{"formula": "orthorhombic Ti3RuNi2As3", "sg": "Amm2, no. 38", "xc": "GGA-PBE", "formation energy [eV/atom]": -0.72}
{"formula": "monoclinic NiMo", "sg": "P2/m, no. 10", "xc": "GGA-PBEsol", "formation energy [eV/atom]": 0.05}
{"formula": "rhombohedral Ru5Ir", "sg": "R32, no. 155", "xc": "AM05", "remark": "doubtful: it includes the strain energy of another functional's geometry", "formation energy [eV/atom]": -0.03}
{"formula": "VNbO4", "sg": "P-4m2", "xc": "WC", "remark": "doubtful: it includes the strain energy of another functional's geometry", "formation energy [eV/atom]": -2.45}
{"formula": "Mn3Sn2Ge3As6", "sg": "I-4", "xc": "GGA-PBE", "formation energy [eV/atom]": 0.07}
{"formula": "CaHfPt10", "sg": "P6/mmm", "xc": "GGA-PBEsol", "formation energy [eV/atom]": -0.40}
{"formula": "hexagonal CoNbSe4", "sg": "P-6m2, no. 187", "xc": "rev-vdW-DF2", "formation energy [eV/atom]": -0.52}
{"formula": "tetragonal ZnInAl", "sg": "P4mm, no. 99", "xc": "GGA-PBEsol", "formation energy [eV/atom]": 0.14}
{"formula": "TiC3O8", "sg": "C2", "xc": "r²SCAN", "formation energy [eV/atom]": -1.50}
{"formula": "luzonite-type Ga3InP4", "xc": "PBE+D3", "formation energy [eV/atom]": -0.38}
{"formula": "cubic Sc2Zr2O7", "sg": "Fd-3m, no. 227", "xc": "SevenNet-0 (machine-learned potential)", "formation energy [eV/atom]": -3.22}
{"formula": "InAlAsBi", "sg": "P3m1", "xc": "PET-MAD-S 1.6 (machine-learned potential)", "formation energy [eV/atom]": -0.21}
{"formula": "rhombohedral Ti5Fe3NiSb4", "sg": "R3m, no. 160", "xc": "GGA-PBE", "formation energy [eV/atom]": -0.42}
{"formula": "4H-ZnS", "case": "starting from P63mc structure 2", "observed": "ZnS (cubic, F-43m): formation enthalpy -205.2 kJ/mol (298 K)", "xc": "revPBE", "remark": "doubtful: it includes the strain energy of another functional's geometry", "formation energy [eV/atom]": -0.77}
{"formula": "trigonal MgZn3O4", "sg": "P3m1, no. 156", "xc": "WC", "remark": "doubtful: it includes the strain energy of another functional's geometry", "formation energy [eV/atom]": -1.91}
{"formula": "TiTa2WAl8", "sg": "Imm2", "xc": "GGA-PBEsol", "formation energy [eV/atom]": -0.21}
{"formula": "tetragonal NaCa2LaTi4O12", "sg": "P-42m, no. 111", "xc": "GGA-PBE", "formation energy [eV/atom]": -3.07}
{"formula": "GaAl", "sg": "Pm-3m", "xc": "LDA", "remark": "doubtful: it includes the strain energy of another functional's geometry", "formation energy [eV/atom]": 0.08}
{"formula": "HfSnO4", "sg": "P2/c", "xc": "GGA-PBE", "remark": "doubtful: it includes the strain energy of another functional's geometry", "formation energy [eV/atom]": -2.46}
{"formula": "rhombohedral HfSiC2", "sg": "R3m, no. 160", "xc": "GGA-PBE", "remark": "doubtful: it includes the strain energy of another functional's geometry", "formation energy [eV/atom]": -0.04}
{"formula": "tetragonal Li2CaSiO4", "sg": "I-42m, no. 121", "xc": "r²SCAN+rVV10", "remark": "doubtful: it includes the strain energy of another functional's geometry", "formation energy [eV/atom]": -3.00}
{"formula": "orthorhombic SnGeO2", "sg": "Imma, no. 74", "xc": "SCAN", "remark": "doubtful: it includes the strain energy of another functional's geometry", "formation energy [eV/atom]": -1.25}
{"formula": "ScMoN3", "sg": "P4mm", "xc": "optB86b-vdW", "remark": "doubtful: it includes the strain energy of another functional's geometry", "formation energy [eV/atom]": -0.87}
{"formula": "rhombohedral CdZnSeTe", "sg": "R3m, no. 160", "xc": "GGA-PBE", "formation energy [eV/atom]": -0.49}
{"formula": "Ge2SSe", "sg": "C2/m", "xc": "PW91", "formation energy [eV/atom]": -0.32}
{"formula": "orthorhombic Dy4FeZn4Ge6", "sg": "Cmc2_1, no. 36", "xc": "GGA-PBE", "formation energy [eV/atom]": -0.51}
{"formula": "Nb2CSn MAX phase", "xc": "r²SCAN", "formation energy [eV/atom]": -0.52}
{"formula": "WMoRu5Ir", "sg": "Amm2", "xc": "GGA-PBEsol", "formation energy [eV/atom]": -0.15}
{"formula": "rhombohedral Y3ScO6", "sg": "R-3, no. 148", "xc": "r²SCAN", "formation energy [eV/atom]": -3.93}
{"formula": "monoclinic Sc2GeSiO7", "sg": "Cm, no. 8", "xc": "GGA-PBEsol", "remark": "doubtful: it includes the strain energy of another functional's geometry", "formation energy [eV/atom]": -2.92}
{"formula": "HfMn", "sg": "Pm-3m", "xc": "AM05", "remark": "doubtful: the cell isn't fully relaxed", "formation energy [eV/atom]": -0.13}
{"formula": "HfTaCN", "sg": "P4/mmm", "xc": "PET-OMAD-S (machine-learned potential)", "formation energy [eV/atom]": -1.28}